First-principles data

4H-SiC, Mg dopant on a Si site adjacent to a Sc dopant on a Si site, 4H polytype, charge 0, spin 3/2, on the hexagonal site of Si and the quasi-cubic site of Si, about Cs symmetry, nucleus: Sc with 4 C at 2.10 to 2.15 Å, part of the defect, 2.1 Å from the atom with the most spin
functional: PBEsol on HSE06 geometries
remark: the ground state is unsure
net spin within the atom's Voronoi cell: 0.077 electrons

ordered Hf0.5Zr0.5O2 (Pc, No. 7), Sr dopant on a Hf site adjacent to H in an interstitial position, polar orthorhombic phase, Hf and Zr in alternate (001) planes, charge 0, spin 1/2, about C1 symmetry, nucleus: Hf with 7 O at 2.03 to 2.25 Å, 2.09 Å from the atom with the most spin
functional: PBEsol on HSE06 geometries
remark: this charge is never the stable one
net spin within the atom's Voronoi cell: -0.009 electrons

diamond cubic Si (Fd-3m, No. 227), substitutional Pt impurity adjacent to a substitutional Se impurity, charge 0, spin 1, about C3v symmetry, nucleus: Si with 1 Pt at 2.32 Å and 3 Si at 2.34 to 2.36 Å, 2.32 Å from the atom with the most spin, mean of 3 alike
functional: DD-PBE0 on HSE06 geometries
remark: the ground state is unsure; sensitive to the k-mesh
net spin within the atom's Voronoi cell: 0.194 electrons

zinc-blende SiGe (F-43m), Sn on Ge's site next to a vacancy of Si, an ordered alloy, charge 0, spin 1, about C3v symmetry, nucleus: Ge with 4 Si at 2.40 to 2.44 Å, 4.04 Å from the atom with the most spin, mean of 3 alike
functional: PBEsol on HSE06 geometries
remark: the ground state is unsure; probably depends on the cell's size
net spin within the atom's Voronoi cell: 0.018 electrons

monoclinic ZrO2 (P2_1/c, No. 14), Mg dopant on a Zr site adjacent to a Si dopant on a Zr site, charge -1, spin 1/2, about C1 symmetry, nucleus: Si with 4 O at 1.60 to 1.68 Å, part of the defect, 3.28 Å from the atom with the most spin
functional: r2SCAN on HSE06 geometries
remark: this charge is never the stable one
net spin within the atom's Voronoi cell: -0.001 electrons

HfO2 (Pca21), Sc on Hf's site next to Ta on Hf's site, charge -1, spin 1/2, about C1 symmetry, nucleus: Hf with 7 O at 2.04 to 2.25 Å, 3.51 Å from the atom with the most spin
functional: DD-PBE0 on HSE06 geometries
remark: the electron may be partly the host's own
net spin within the atom's Voronoi cell: 0.004 electrons

hexagonal La2O3, Hf dopant on a La site adjacent to an O-site vacancy, charge -2, spin 3/2, on the O site with 4 La at a mean 2.39 Å, about C3v symmetry, nucleus: La with 7 O at 2.36 to 2.80 Å, 3.69 Å from the atom with the most spin
functional: r2SCAN on HSE06 geometries
remark: the ground state is unsure
net spin within the atom's Voronoi cell: 0.154 electrons

α-quartz SiO2 (P3_221, No. 154), C dopant on a Si site adjacent to a S dopant on an O site, charge -1, spin 1/2, about C1 symmetry, nucleus: Si with 4 O at 1.61 to 1.63 Å, 2.62 Å from the atom with the most spin
functional: PBEsol on HSE06 geometries
remark: a lower, rearranged state exists
net spin within the atom's Voronoi cell: 0.007 electrons

2H-AlN, Hf dopant on an Al site adjacent to H in an interstitial position, charge -1, spin 1/2, about C1 symmetry, nucleus: Al with 4 N at 1.88 to 1.90 Å, 3.2 Å from the atom with the most spin
functional: hybrid DFT (HSE06)
net spin within the atom's Voronoi cell: 0.007 electrons
site-projected net spin of s character (PAW sphere): 0.003 electrons
atomic p spin population ρ_p (PAW sphere): 0.002 electrons
integrated d spin density inside the atomic PAW sphere: 0.001 electrons

wurtzite GaN, Cd dopant on a Ga site adjacent to an In dopant on a Ga site, charge 0, spin 1/2, about Cs symmetry, nucleus: Cd with 4 N at 2.14 to 2.25 Å, part of the defect, 2.25 Å from the atom with the most spin
functional: hybrid DFT (HSE06)
net spin within the atom's Voronoi cell: 0.043 electrons
site-projected net spin of s character (PAW sphere): -0.017 electrons
atomic p spin population ρ_p (PAW sphere): 0.022 electrons
integrated d spin density inside the atomic PAW sphere: 0.046 electrons
f-orbital spin population in the atom's PAW sphere: 0.003 electrons